DFT (PBE) predicts that LaAl3O6 [R3] has a computed band gap of 4.58 eV.

Experiment gives unstrained Ag2O (Pn-3m) a band gap of 1.4 eV. PW91 gives cubic Ag2O [Pn-3m] (+1.6% uniaxial strain along [110]) a computed band gap of 0.00 eV.

DFT (PBE) gives trigonal ordered W0.5Mo0.5Se1.5Te0.5 [P3m1] a computed band gap of 0.63 eV.

r2SCAN0 gives trigonal ordered Cd0.5Zn0.5Te [P3m1] (-1% (0001) biaxial strain) a computed band gap of 2.50 eV.

GW (G0W0@PBE) predicts that trigonal ordered Cd0.5Zn0.5S [P3m1] (uniaxial [1-100] strain of +1.5%) has a computed band gap of 2.21 eV.

DFT-LDA predicts that orthorhombic CuPbAlAs2 [Pmmm] has a computed band gap of 0.00 eV.

r2SCAN meta-GGA predicts that rhombohedral Hf2Cr3CN4 [R-3m] has a computed band gap of 0.00 eV.

revPBE predicts that TaS2 [Pnnm] has a computed band gap of 0.00 eV.

HSE06@PBE predicts that a sheet of GaSe (on the lattice of GaS) has a computed band gap of 2.90 eV.

HSEsol gives MnTiO3 [R3c] a computed band gap of 3.05 eV.

PBE0 predicts that trigonal ordered Ge0.75Si0.25 [P3m1] has a computed band gap of 1.52 eV.

DFT (PBEsol) predicts that tetragonal Y3Si6N11 [P4bm] (+3% biaxial strain parallel to (001), zero out-of-plane strain) has a computed band gap of 2.89 eV.